Q: What does PBEsol give for Ti2Ta2Ru2Co3Ni3 (Cm)?
A: The formation energy is -0.26 eV/atom.

Task: estimate the BLYP+D3(BJ) result for CuSiO3 (copper(II) metasilicate) (R3c).
Answer: formation energy -1.67 eV/atom

Task: estimate the PBEsol result for NdVO3 (neodymium vanadium oxide) (Pm-3m).
Answer: formation energy -2.99 eV/atom

Q: What does MACE-MPA-0 (machine-learned potential) give for ScAg3As2O8 (C2/m)?
A: The formation energy is -1.44 eV/atom.

Q: What does PBEsol give for Pb3Hg2S4Te (Imm2) (remark: doubtful: it relaxed to a cell whose proportions differ from the given one's by over 8%)?
A: The formation energy is -0.19 eV/atom.

Q: What does HSE06 give for Ba3Cu6SiGe2 (C2/c) (remark: doubtful: it includes the strain energy of another functional's geometry)?
A: The formation energy is -0.29 eV/atom.

Task: estimate the PET-OMat-S (machine-learned potential) result for MgCd4S2Se3 (R3m).
Answer: formation energy -0.76 eV/atom

Task: estimate the PBEsol+D3 result for the Mg-Tl compound Mg7Tl (P-6m2) (remark: doubtful: it includes the strain energy of another functional's geometry).
Answer: formation energy -0.06 eV/atom

Q: What does rev-vdW-DF2 give for LiPS (P21/m)?
A: The formation energy is -0.74 eV/atom.

Task: estimate the rSCAN result for LiCd2AlSe4 (lithium cadmium aluminum selenide) (I-4).
Answer: formation energy -1.01 eV/atom

Q: What does rSCAN give for KNaMnH6 (potassium sodium manganese hydride) (F-43m) (remark: doubtful: it includes the strain energy of another functional's geometry)?
A: The formation energy is -0.18 eV/atom.

Task: estimate the LDA result for the Pt-Cu-Al compound Pt2CuAl4 (R-3m) (remark: doubtful: it includes the strain energy of another functional's geometry).
Answer: formation energy -0.77 eV/atom

Task: estimate the rSCAN result for Rb3VSeTe3 (R3m) (remark: doubtful: it includes the strain energy of another functional's geometry).
Answer: formation energy -0.97 eV/atom

Q: What does SOGGA give for Zr2V2SSe7 (P3m1) (remark: doubtful: it includes the strain energy of another functional's geometry)?
A: The formation energy is -0.89 eV/atom.

Task: estimate the BEEF-vdW result for the Fe-Ag compound Fe8Ag (I4/mmm) (FM state) (remark: doubtful: it includes the strain energy of another functional's geometry).
Answer: formation energy 0.15 eV/atom

Q: What does PET-OMAD-S (machine-learned potential) give for Pb2Cd2SnS5 (lead cadmium tin sulfide) (I4mm)?
A: The formation energy is -0.50 eV/atom.